At the r2SCAN level, the (1 1 0) facet of C1 N1 Zr4 (space group Imma) shows an adsorption energy of whole H2O in r2SCAN of -0.84 eV.
At the r2SCAN level, the (2 2 1) facet of Mn3 Zn5 (space group Cmmm) shows an adsorption energy of whole H2O in r2SCAN of -0.46 eV.
According to r2SCAN, the (2 0 1) facet of As1 Dy4 Te3 (space group Cmmm) has an adsorption energy of whole H2O in r2SCAN of -0.83 eV.
According to r2SCAN, the (001) surface of FeRhSb4 (space group P-1) has an adsorption energy of whole H2O in r2SCAN of -0.46 eV.